Simulation summary

ordered K₂.₅Li₂.₅Sb in P3̄m1, No. 164 | r²SCAN | volume: 40 Å³/atom
K2LiInAs2 in Cmce | HSE | calculated band gap: 1.4 eV
MgBrCl in P3m1, No. 156 | r²SCAN+rVV10 | density: 3.19 g/cm³ | energy above competing phases: 11 meV/atom | cohesive energy: 3.49 eV/atom
RbGaGe2O6 in C2221 | r²SCAN | formation energy: -1.9 eV/atom
CsInSe₂ in I4̄2d, No. 122 | r²SCAN+rVV10 | density-of-states mass of the electrons: 0.33 mₑ | electron mass in the lightest direction: 0.33 mₑ | electron mass in the heaviest direction: 0.40 mₑ | electrons' distance to the next band at their edge: 1.68 eV | density-of-states mass of the holes: 0.92 mₑ | hole mass in the lightest direction: 0.55 mₑ
Ba2CdCl6 in P-62m | r²SCAN+rVV10 | largest coupling of a longitudinal thickness vibration: 2.8 % | largest longitudinal piezoelectric strain coefficient: 13.0 pC/N | largest longitudinal piezoelectric stress coefficient: 0.49 C/m² | largest longitudinal piezoelectric voltage coefficient: 98.4 mV m/N | hydrostatic piezoelectric coefficient: 0.0 pC/N | largest piezoelectric shear coefficient: 26.0 pC/N
PbNbS₂ in P6₃/mmc, No. 194 | rev-vdW-DF2 | density: 6.89 g/cm³ | energy above competing phases: -23 meV/atom | states at Fermi level: 0.28 per eV per atom
Ca3Sc2Ge3O12 in Ia-3d | r²SCAN | formation energy: -2.9 eV/atom
Nb₃H in I4̄m2, No. 119 | isotropic Eliashberg theory in PBEsol | superconducting temperature by isotropic Eliashberg theory: 3.4 K
CrGe₂ in I4/mmm, No. 139 | r²SCAN | volume: 14 Å³/atom
Mg₃ZrN₃F in Pm3̄m, No. 221 | r²SCAN | volume: 11 Å³/atom
AuPH₂ in I4̄2d, No. 122 | an optimally tuned hybrid (PBE-based) | tuned share of exact exchange at short range: 33.6 % | spread of the Wannier function that it's tuned on: 3.60 Å²
RbIBr₂ in P2₁/m, No. 11 | HSE | calculated least direct gap: 2.79 eV
RbHfF₅ in Cmcm, No. 63 | r²SCAN | density: 4.56 g/cm³ | cohesive energy: 5.47 eV/atom
CaZnNCl in Cmcm, No. 63 | r²SCAN | net magnetic moment: 0.0 μB/atom
Ti6InSe in Pm-3 | r²SCAN | formation energy: -0.3 eV/atom
Zr₄CN₃ in Pm3̄m, No. 221 | r²SCAN | width of the clear window above the lowest plasmon: 0.00 eV | width of the hyperbolic range of photon energy: 0.00 eV | chroma C*: 70 | lightness L*: 88 | redness a*: -7 | yellowness b*: 69
PTeO4F in Ima2 | r²SCAN+rVV10 | formation energy: -1.9 eV/atom
α-CdIn₂Se₄ | DD-RSH-CAM with spin-orbit coupling | calculated band gap: 2.1 eV; vs observed: band gap 1.61 eV (pseudocubic, 300 K, indirect, optical)
Lu(NH₃)I₃ in Pm, No. 6 | r²SCAN with spin-orbit coupling | valley splitting of the valence edge in r2SCAN: 0.000 meV
InSiSe₃ in R3̄, No. 148 | r²SCAN+rVV10 | formation energy: -0.6 eV/atom
vacancy-ordered double perovskite Rb2HfCl6 in Fm-3m | r²SCAN+rVV10 | density: 3.70 g/cm³ | energy above competing phases: -108 meV/atom | cohesive energy: 4.16 eV/atom
ZrSnO4 in Pnc2 | r²SCAN | density: 6.23 g/cm³ | energy above competing phases: 44 meV/atom | cohesive energy: 6.15 eV/atom
Y₂Pt₃Ga in R3̄m, No. 166 | GGA-PBE | volume: 19 Å³/atom